First-principles data

H-terminated Si(100)-(2×1) (one H per dimer atom) vs. a-SiO₂ (4.1 OH/nm²), initial uptake of Mo(CO)6 with no inhibitor, precursor at 10 Pa / transition-state theory on optB88-vdW//r2SCAN+rVV10 (no better than guessing on published processes) (remark: r2SCAN+rVV10 missed its lab check on sticking probabilities; first steps on ideal surfaces, not a film's selectivity; one patch of a glass that a learned potential made; the slab has a lower form; this approach missed its lab check on selectivity) / log10 uptake rate ratio (H-terminated Si/SiO₂) at 150 °C -7.0 / log10 uptake rate ratio (H-terminated Si/SiO₂) at 250 °C -5.4 / log10 uptake rate ratio (H-terminated Si/SiO₂) at 350 °C -4.3